When a Zn atom (bonded to 4 O at 1.96 to 2.00 Å) (the higher in coupling of 2 such) in a-InZnO (In:Zn = 1:1) (quenched, defect-free, sample ID 6) is calculated with r²SCAN with semicore states (remark: such values missed their lab check; a learned potential made the glass), the ⁶⁷Zn quadrupolar coupling constant C_Q is 21.9 MHz.

We ran LAK on r²SCAN geometries on a Zn atom (bonded to 4 O; 2.46 Å from the defect) at an O vacancy holding one H (charge -1; as H on metal; the missing O was bonded to 1 Ga and 2 Zn; nearest metals Zn at 1.4 Å, Ga at 1.8 Å, Zn at 2.0 Å, Zn at 3.4 Å and In at 3.6 Å) in amorphous In-Ga-Zn oxide (In:Ga:Zn = 1:1:4) (remark: such values missed their lab check; a learned potential made the glass; it may ionize in a larger cell; metals trap two of the electrons, and in HSE06 such forms are almost never as stable as charge +1) and found that its ⁶⁷Zn quadrupolar coupling constant C_Q is -14.7 MHz.